Computed values

r2SCAN+rVV10 run on Cr-substituted polar orthorhombic HfO2 with Cr on 12.5% of cation sites and 3.12% of the O sites vacant to compensate it, stress-free, one quasi-random Hf28Cr4O62 cell, uniform polarization reversal with oxygen crossing the cation planes, through Pbcm (remark: not checked against measurements; includes an atom's hop to another site) finished: polarization switching barrier = 169.0 meV per formula unit, reaction energy of polarization switching, E_final − E_initial, without dopant rearrangement = 23.4 meV per formula unit, c-axis spontaneous polarization, half the polarization change on switching = 74.9 μC/cm²
LDA run on Pca2₁ ZrO2 with Zn on 3.12% and Mo on 3.12% of the cation sites, stress-free, one quasi-random Zr30ZnMoO64 cell, uniform polarization reversal through the tetragonal structure (remark: not checked against measurements) finished: polarization switching barrier = 27.4 meV per formula unit, reaction energy of polarization switching, E_final − E_initial, without dopant rearrangement = -0.6 meV per formula unit, c-axis spontaneous polarization, half the polarization change on switching = 55.8 μC/cm²
r2SCAN run on nitrogen-doped polar orthorhombic HfO2 (space group Pca2_1), N on 3.12% of anion sites, compensating V_O on 1.56% of O sites, (111) film at -2% biaxial strain, Hf32O61N2 cell, uniform polarization reversal through the tetragonal structure (remark: not checked against measurements; the tetragonal structure is distorted) finished: polarization switching barrier = 57.9 meV per formula unit, reaction energy of polarization switching, E_final − E_initial, without dopant rearrangement = 28.5 meV per formula unit, c-axis spontaneous polarization, half the polarization change on switching = 51.2 μC/cm²
r2SCAN+rVV10 run on wurtzite AlN with Zn on 16.7% of the cation sites and Zr on 16.7% of the cation sites, (0001) film at +1% biaxial strain, one quasi-random Al32Zn8Zr8N48 cell, lowest unconstrained path found for polarization reversal in 48 formula units (remark: not checked against measurements) finished: polarization switching barrier = 67.1 meV per formula unit
r2SCAN+rVV10 run on Ca-Ti co-doped wurtzite Al0.67Sc0.33N with 2.08% Ca and 2.08% Ti on the cation sites, stress-free, one quasi-random Al30Sc16TiCaN48 cell, uniform polarization reversal through the layered hexagonal structure (remark: not checked against measurements) finished: polarization switching barrier = 76.1 meV per formula unit, reaction energy of polarization switching, E_final − E_initial, without dopant rearrangement = 9.6 meV per formula unit, c-axis spontaneous polarization, half the polarization change on switching = 107.8 μC/cm²
HSE06 on r2SCAN+rVV10 geometries run on wurtzite ZnO with 25% Ca on the cation sublattice, (0001) film at +3% biaxial strain, one quasi-random Zn36Ca12O48 cell, uniform polarization reversal through the layered hexagonal structure (remark: not checked against measurements) finished: polarization switching barrier = 91.6 meV per formula unit
r2SCAN run on Hf0.5Zr0.5O2 (polar orthorhombic, Pca2_1) co-doped with Al on 3.12% and Sc on 3.12% of cation sites, with charge-compensating vacancies on 1.56% of the O sublattice, stress-free, one quasi-random Hf15Zr15AlScO63 cell, uniform polarization reversal through the tetragonal structure (remark: not checked against measurements) finished: polarization switching barrier = 47.6 meV per formula unit, reaction energy of polarization switching, E_final − E_initial, without dopant rearrangement = 17.5 meV per formula unit, c-axis spontaneous polarization, half the polarization change on switching = 46.0 μC/cm²
r2SCAN run on HfO2 (polar orthorhombic, Pca2_1) co-doped with Y on 12.5% and Ti on 6.25% of cation sites, with charge-compensating vacancies on 3.12% of the O sublattice, stress-free, one quasi-random Hf26Y4Ti2O62 cell, uniform polarization reversal with oxygen crossing the cation planes, through Pbcm (remark: not checked against measurements; the polar phase is strongly distorted) finished: polarization switching barrier = 159.2 meV per formula unit, reaction energy of polarization switching, E_final − E_initial, without dopant rearrangement = 35.3 meV per formula unit, c-axis spontaneous polarization, half the polarization change on switching = 71.1 μC/cm²
LDA run on Li-Ta co-doped wurtzite GaN with 16.7% Li and 16.7% Ta on the cation sites, stress-free, one quasi-random Ga32Li8Ta8N48 cell, uniform polarization reversal through the layered hexagonal structure (remark: not checked against measurements) finished: polarization switching barrier = 159.9 meV per formula unit, reaction energy of polarization switching, E_final − E_initial, without dopant rearrangement = -4.8 meV per formula unit
LDA run on polar orthorhombic (Pca21) ZrO2 with Sn on 6.25% of the cation sites, (111) film at -2% biaxial strain, one quasi-random Zr30Sn2O64 cell, uniform polarization reversal through the tetragonal structure (remark: not checked against measurements) finished: polarization switching barrier = 33.1 meV per formula unit, reaction energy of polarization switching, E_final − E_initial, without dopant rearrangement = -2.9 meV per formula unit, c-axis spontaneous polarization, half the polarization change on switching = 59.2 μC/cm²
HSE06 on r2SCAN+rVV10 geometries run on wurtzite ZnO with Ga on 4.17% of the cation sites and compensating vacancies on 2.08% of the cation sites, stress-free, one quasi-random Zn45Ga2O48 cell, lowest unconstrained path found for polarization reversal in 48 formula units (remark: not checked against measurements) finished: polarization switching barrier = 42.4 meV per formula unit
HSE06 on r2SCAN+rVV10 geometries run on polar orthorhombic (Pca21) HfO2 with Y on 6.25% of the cation sites and compensating vacancies on 1.56% of the O sites, (111) film at +3% biaxial strain, one quasi-random Hf30Y2O63 cell, uniform polarization reversal with oxygen crossing the cation planes, through Pbcm (remark: not checked against measurements) finished: polarization switching barrier = 211.6 meV per formula unit